DFT results

* Ti4RhCo (space group P4/mmm), neutral Rh vacancy (V_Rh), cell size N_atoms = 24: LDA near-Fermi-level density of states (DOS, window half-width ≈ 0.4 eV) 0.942 states/eV per atom, maximum atom-resolved spin moment 0.000 μ_B
* WPd12 (space group Im-3), Zn substitutional on Pd (Zn_Pd), on 1 of 24 sublattice sites: HSEsol near-Fermi-level density of states (DOS, window half-width ≈ 0.4 eV) 0.566 states/eV per atom
* Co2Pt3Ni (space group P4/mmm): HSE06 near-Fermi-level density of states (DOS, window half-width ≈ 0.4 eV) 0.354 states/eV per atom, spin polarization P close to the Fermi level -41.23 %, maximum atom-resolved spin moment 2.495 μ_B
* NbW3S3Se5 (space group P3m1), P substitutional on S (P_S) (site 1 of 3), on 1 of 9 sublattice sites: HSE06+D3(BJ) near-Fermi-level density of states (DOS, window half-width ≈ 0.4 eV) 0.261 states/eV per atom
* Ta3V7Ge6 (space group P-62m), neutral vanadium vacancy (Vac_V) (8-fold site), cell size N_atoms = 32: HSE06 near-Fermi-level density of states (DOS, window half-width ≈ 0.4 eV) 0.417 states/eV per atom
* BaPt2As2 (space group I4/mmm), neutral Pt vacancy (V_Pt), cell size N_atoms = 25: PBEsol near-Fermi-level density of states (DOS, window half-width ≈ 0.4 eV) 0.459 states/eV per atom
* VSn2TaTe8 (space group P2/m): r2SCAN+D3(BJ) near-Fermi-level density of states (DOS, window half-width ≈ 0.4 eV) 0.491 states/eV per atom, spin polarization P close to the Fermi level 18.58 %, maximum atom-resolved spin moment 1.804 μ_B
* Zr2SnPtSe8 (space group P3m1), P substitutional on Se (P_Se) (site 3 of 8), on 1 of 32 sublattice sites: rVV10 near-Fermi-level density of states (DOS, window half-width ≈ 0.4 eV) 0.181 states/eV per atom
* HfFeRhIn (space group F-43m), neutral Hf-on-In antisite, 32-atom cell: r2SCAN near-Fermi-level density of states (DOS, window half-width ≈ 0.4 eV) 0.491 states/eV per atom
* Zr5Zn2Sn (space group Fmmm), neutral Zr vacancy (V_Zr) (11-fold site), cell size N_atoms = 32: LDA near-Fermi-level density of states (DOS, window half-width ≈ 0.4 eV) 1.257 states/eV per atom
* Hf6ZrNbN8 (space group P3m1), C substitutional on N (C_N) (site 7 of 8), dopant: C, 4.17%: PBEsol near-Fermi-level density of states (DOS, window half-width ≈ 0.4 eV) 0.261 states/eV per atom
* Ba3LaS4 (space group P2/c): HSE12 near-Fermi-level density of states (DOS, window half-width ≈ 0.4 eV) 0.244 states/eV per atom